At the PBE level, the (100) surface of güggenite (Cu2MgO3) (film 6.1 angstroms in thickness) shows a surface energy γ of 0.79 J m-2.

According to PBEsol, the AlNi (11-20) surface (R-3m) (film 9.5 angstroms in thickness) has an avg. NN distance rNN of 2.438 Å, a slab thickness d between the centres of the outermost atoms of 8.266 Å and a separation of the closest pair of atoms of 2.335 Å.

According to PET-OMAD-S (machine-learned potential), the ZrHfSi2 (100) surface (Pmn2_1) (film 3.8 angstroms in thickness) has a surface energy γ of 2.05 J m-2.

At the SevenNet-l3i5 (machine-learned potential) level, a neutral vacant indium site (Vac_In) (3-fold site) in In2NAs (R3m) (52-atom cell, μi = μi(pure element)) shows a formation energy E_f of 2.00 eV.

According to PBE, FeSi-type RuSi has an a-axis length of 4.734 Å, a density ρ of 8.085 g/cc, an avg. NN distance rNN of 2.392 Å and a separation of the closest pair of atoms of 2.392 Å. Experiment gives RuSi (P213) a = 4.707 Å (B20) and a density of 8.3 g/cm³ (cubic, T^4).

At the MACE-MPA-0 (machine-learned potential) level, a neutral vacant copper site (Vac_Cu) in Al4CuRu (I422) (24-atom cell, μi = μi(pure element)) shows a formation energy E_f of 0.93 eV.

At the HSE06 level, the AlIn4As2Sb3 (010) surface (Cm) (film 6.7 angstroms in thickness) shows an ionization potential (IP) of 5.17 eV.

At the PBE level, a neutral vacant germanium site (Vac_Ge) (next to 4 Si) in SnSi3Ge4 (Pmm2) (32-atom cell, μi = μi(pure element)) shows a formation energy E_f of 3.58 eV.